Calculated properties

1. hexagonal Ti₅Ge₃ (titanium germanide) in P6₃/mcm, substitutional tungsten impurity at the titanium site (8-fold site), 1-in-20 replacement: r2SCAN meta-GGA ΔE_sub 1.09 eV
2. Sr3SSe2 in P-3m1, (11-20) surface, 4.3 Å film: HISS ionization potential (IP) 5.46 eV
3. monoclinic CuSO₄ (copper sulphate) in P2₁/m, 2D sheet, layer count 3: r2SCAN+D4 (remark: not the ground state) ionization potential (IP) 7.70 eV
4. monoclinic Cs₂SiH₂F₄ in C2/m, (010) face, film thickness 5.9 Å: optB88-vdW electron affinity (EA) 0.78 eV
5. tetragonal Ta₂Se (tantalum selenide) in P4/nmm, substitutional platinum impurity at the tantalum site (13-fold site), 1-in-16 replacement: PET-OMAD-S (machine-learned potential) (remark: doubtful: it includes the strain energy of another functional's geometry) ΔE_sub 0.42 eV
6. wurtzite-stannite copper zinc tin sulfide, substitutional bromine impurity at the sulfur site (site 1 of 3), 1-in-16 replacement: DFT (PBEsol) net spin magnetization integrated over the cell 0.926 μB, max. atomic spin moment m_s 0.133 μB
7. cubic Hf-Fe-Ni compound HfFe₄Ni in F4̄3m: PET-OMat-S (machine-learned potential) K_0 148 GPa
8. Pt4Ni3Sn in I4/mmm, (100) surface, 3.9 Å film: HSE06 hybrid DFT calculated band-gap energy 0.00 eV